Calculated properties

* Ga2In2SSeTe2 (space group No. 6): PET-MAD-S 1.6+D3(BJ) (machine-learned potential) E_form -0.56 eV atom⁻¹
* TiV2RuN4 (space group P-3m1): SevenNet-0 (machine-learned potential) E_form -0.71 eV atom⁻¹
* Li2NaP2Y (space group No. 164): MACE-MPA-0 (machine-learned potential) E_form -0.92 eV atom⁻¹
* Ge2Nb2O7 (space group No. 12): optPBE-vdW E_form -2.28 eV atom⁻¹
* GaZn2Zr (space group No. 123): RPA@r2SCAN E_form -0.46 eV atom⁻¹
* Al5As4Sb (space group No. 71): AM05 (remark: doubtful: it includes the strain energy of another functional's geometry) E_form -0.14 eV atom⁻¹
* BaCuLiSi (space group No. 160): HSE (remark: doubtful: it includes the strain energy of another functional's geometry) E_form -0.31 eV atom⁻¹
* LaMo2Si2C (space group P4/mmm): PET-OMAD-S (machine-learned potential) E_form -0.50 eV atom⁻¹